Simulation summary

Calculations on a SrTiO3-based perovskite alloy with 2 La on the Sr sublattice and 2 Ga on the Ti sublattice per 8 formula units (one quasi-random structure, cell and atomic positions fully optimized) with r2SCAN+rVV10 (remark: not checked against measurements) yield an excess energy over a mechanical mixture of 0.75 perovskite SrTiO3 and 0.25 perovskite LaGaO3 of 7.9 meV per formula unit.